Simulation summary

compound  system  theory  remark  length of the F–W bond [Å]  height above the topmost non-hydrogen atom of the adsorbate-free surface [Å]
clean α-Al2O3(0001) surface  F atom (in F4W; bonded to W; one of 2 alike) of the adsorbed product of the step WF5* → WF4* + F* (earlier: WF6 dissociates at its bond to F), coverage 0.73 per nm²  r2SCAN+rVV10  the product may have lower forms  1.85  1.9